First-principles data

Crystal; Symmetry; Method; ΔHf [eV/atom]
RbCdIrBr5Cl; P1; r2SCAN meta-GGA; -1.12